Simulation summary

## the reaction SiClF* → SiCl* + F* on Ni-terminated δ-Ni2Si(100) (axes b < a < c)
r2SCAN+rVV10//rev-vdW-DF2 results
remark: not checked against measurements
energy change of the surface reaction, each species adsorbed on its own: 0.86 eV

## V_O near the m-HfO2(001)/a-SiO2 interface, 1.5 Å into the monoclinic HfO2 from interface 1, total charge +2, reaction: H in the O vacancy + H on a nearby anion → the vacancy + H2
r2SCAN + transition-state theory with a kT/h prefactor results
remark: one path at one site in one model; not checked against measurements
log10 of the zero-point-energy-corrected forward reaction frequency in Hz (s⁻¹) at 125 °C: -5.5
log10 of the zero-point-energy-corrected forward reaction frequency in Hz (s⁻¹) at 400 °C: 2.2
base-10 logarithm of the reverse rate constant (s⁻¹) including zero-point energy at 125 °C: 10.5
base-10 logarithm of the reverse rate constant (s⁻¹) including zero-point energy at 400 °C: 11.7

## hydroxylated wurtzite ZnO(0001) surface at a bridging OH coverage of 5.6 nm⁻², band of the bend of OH bonded to three Zn (the higher in wavenumber of 2 such; 2 modes per cell) at the reacting site before the step O-H* + SiMe3(NMe2) → O-SiMe3* + HNMe2, 1.1 nm² surface cell
r2SCAN+rVV10 results
remark: not checked against measurements; the slab has an unscreened polarization field
absolute IR intensity A per cell (E-field perpendicular to the surface): 2.0 km/mol

## α-cristobalite SiO2(101) surface with 4.9 single silanol groups per nm², O atom (in C8H21HfO4; bonded to C and Hf; one of 3 alike) of reacted Hf(OEt)4 (turned into C8H21HfO4 (with H from the slab, on O)), adsorbed at a surface density of 0.61 × 10¹⁴ per cm²
r2SCAN ΔSCF on r2SCAN+rVV10 geometries results
remark: not checked against measurements; other products may be lower
core-level O 1s binding-energy shift (relative to O bonded to C and Hf in gaseous Hf(OEt)4): -0.47 eV
initial-state part of the O 1s shift (relative to O bonded to C and Hf in gaseous Hf(OEt)4): 0.13 eV
final-state (screening) part of the O 1s shift (relative to O bonded to C and Hf in gaseous Hf(OEt)4): -0.60 eV

## B-doped wurtzite Al0.67Sc0.33N with B on 8.33% of cation sites, (0001) growth plane, -2% biaxial strain, one quasi-random Al28Sc16B4N48 simulation cell, free of domain walls
r2SCAN+rVV10 results
remark: this method missed its lab check
piezoelectric modulus d33,f of a laterally clamped film along the surface normal: 6.84 pm/V

## bare ruthenium(0001), bis(ethylcyclopentadienyl)ruthenium adsorbed on a full inhibitor layer of iodoethane (bound by EtI → C2H4* + I* + ½ H2; 2.5 per nm²), supercell area 1.57 nm², p_gas = 10 Pa
transition-state theory on optB88-vdW//r2SCAN+rVV10 results
remark: not checked against measurements; with estimated vibrations
common logarithm of the fraction of sites occupied by the intact molecule at equilibrium at 250 °C, disregarding reactions: -5.1

## In-Zn-O in the amorphous phase (In:Zn at. ratio 1:3), Zn atom (bonded to 4 O; 3.71 Å from the defect) at an O vacancy holding one H (charge +1; as H on metal; the missing O was bonded to 4 Zn; nearest metals Zn at 1.7 Å, Zn at 2.0 Å, Zn at 2.4 Å, Zn at 2.6 Å and Zn at 3.4 Å)
r2SCAN results
remark: such values missed their lab check; a learned potential made the glass; includes a lasting rearrangement of the glass; the sign means little, as η is near 1
⁶⁷Zn quadrupole coupling C_Q (eQV_zz/h): 20.6 MHz
quadrupolar asymmetry: 0.92

## InAl7N8 in Cm, Ag_Al, chemically ordered alloy, 2a site, 4 N neighbors, mean bond length 1.91 Å
r2SCAN results
remark: this charge state isn't settled
Bader charge of the Ag atom in charge state +1: 0.73 e
Bader charge of the Ag atom in charge state 0: 0.65 e

## Mg/Hf co-substituted wurtzite GaN with cation-site fractions of 8.33% Mg and 8.33% Hf, (0001) growth plane, 0% biaxial strain, one quasi-random Ga40Mg4Hf4N48 simulation cell, free of domain walls
r2SCAN+rVV10 results
remark: not checked against measurements
stiffness tensor element c11: 324 GPa
stiffness tensor element c12: 136 GPa
stiffness tensor element c13: 107 GPa
stiffness tensor element c33: 323 GPa
stiffness tensor element c44: 86 GPa

## Si0.5Ge0.5(100)-(2×1), with one H on each dimer atom, etch step (*Ge)Si(OH)3 + H2O(g) → *GeH + Si(OH)4(g) (H2O breaking the last Si-Ge back bond; once the site has reacted with 2 H2O), at the Si that starts bonded to O at 1.63, O at 1.64, O at 1.64 and Ge at 2.39 Å, whose 2.39 Å bond breaks, 1.22 nm² cell
r2SCAN+rVV10 results
remark: this method missed its lab check on barriers; may include the relief of strain in an etched pit; one random arrangement of the alloy
reverse barrier height measured from the adsorbed product state: 1.96 eV

## Co_6 cluster on the clean TiN(100) surface, best structure from the search, no reaction with the substrate
r2SCAN+rVV10 results
remark: this method missed its lab check
energy released per atom when isolated adatoms aggregate into the cluster (positive if exothermic): 1.23 eV
binding energy of one atom to the rest of the adsorbed cluster, relative to an isolated adatom (positive if bound): 1.51 eV
E_bind per atom, free-atom reference (positive = stable): 3.56 eV
splitting energy into 4-atom + 2-atom adsorbed clusters: 2.43 eV
splitting energy into 3-atom + 3-atom adsorbed clusters: 2.77 eV

## Ir(111) with a terrace F density of 1.0 per nm², etch step *IrF4 + *F → IrF5(g) (the Ir is an adatom, and takes F from the terrace), 1.02 nm² supercell
r2SCAN+rVV10 results
remark: not checked against measurements; a higher saddle may lie on the way; other bonds change too; the open-shell product is less sure
overall barrier including desorption (largest rise from any state to a later one): 4.20 eV

## Cl on an inner site of N in free-standing monolayer MoSi2N4
HSE06 results
remark: such sites, shapes and spins missed their lab check
M_tot (spin only, q = +1): 1 μ_B
nearest-neighbor distance of the Cl atom (to Mo) in the +1 charge state: 2.30 Å
Bader charge of the Cl atom in charge state +1: -0.54 e
M_tot (spin only, q = 0): 0.0 μ_B
nearest-neighbor distance of the Cl atom (to Mo) in the 0 charge state: 2.31 Å
Bader charge of the Cl atom in charge state 0: -0.50 e

## isolated neutral C–Ta atom pair, lowest potential curve found, separated-atom asymptote set to zero
scalar-relativistic MP2 results
remark: not checked against measurements
interaction potential at an internuclear distance of 0.2 Å: 6990.7 eV
interaction potential at an internuclear distance of 0.25 Å: 4249.2 eV
interaction potential at an internuclear distance of 0.3 Å: 2767.4 eV
interaction potential at an internuclear distance of 0.35 Å: 1867.5 eV
interaction potential at an internuclear distance of 0.4 Å: 1290.2 eV
interaction potential at an internuclear distance of 0.45 Å: 913.7 eV

## NbSi2 in P6422, (0001) surface
r2SCAN+rVV10//rev-vdW-DF2 results
remark: not checked against measurements
surface formation energy: 2.6 J m-2

## gaseous AlCl(NEtMe), name: chloro(ethylmethylamido)aluminium
B2GP-PLYP-D3(BJ)//ωB97X-D3(BJ) results
remark: not checked against measurements
IE_v: 7.81 eV
adiabatic ionization energy (AIE) including structural rearrangement of the cation: 6.60 eV
vertical electron affinity (VEA): 1.05 eV
EA (adiabatic): 1.66 eV
vertical photodetachment energy of the anion: 2.10 eV